Within r²SCAN+rVV10, P42/mnm CrO2(110) on P63/mmc Pr(0001) is found to have a separation work of 5.08 J/m2, a d_min (film–substrate) of 2.21 Å and a CPD of 2.93 eV.
Within r²SCAN+rVV10, InMgF3 in Pm-3m is found to have a modulus of rigidity of 41 GPa and a Young's modulus of 104 GPa.
Within r2SCAN, TaZrB4 in P6/mmm is found to have a magnetization M of 0.0 μ_B/atom.
the P0.7Hf0.3O2.35/gallium nitride interface was studied in r²SCAN with hybrid band edges (remark: a learned potential made the glass), where its VBO (GaN relative to P0.7Hf0.3O2.35) equals 1.81 eV.
Within r²SCAN+rVV10 with HSE06 band edges, R-3m CdCl2(0001) on P-3m1 Pr2O3(0001) (remark: 4f levels left out) is found to have a VBO (CdCl2 relative to Pr2O3) of -2.44 eV and a CBO (CdCl2 relative to Pr2O3) of -2.77 eV.
W9Nb in P2/m was studied in r2SCAN, where its B_0 equals 304 GPa.
an iridium(111) (Fm-3m) contact to SrSi6N8(010) (Imm2) was studied in r²SCAN+rVV10 with HSE06 band edges (remark: this method failed a lab check: a barrier's change between two metals on one substrate), where its Schottky barrier Φ_n equals 3.22 eV and its Schottky barrier Φ_p equals 1.22 eV.
GaAs0.1875Sb0.8125/AlAs on In0.34Al0.66As(110) was studied in HSE06+SOC, where its CBO (AlAs relative to GaAs0.1875Sb0.8125) equals 0.0764 eV, its VBO (GaAs0.1875Sb0.8125 relative to AlAs) equals 1.31 eV, its calculated E_g(GaAs0.1875Sb0.8125) equals 0.489 eV and its calculated E_g(AlAs) equals 1.87 eV.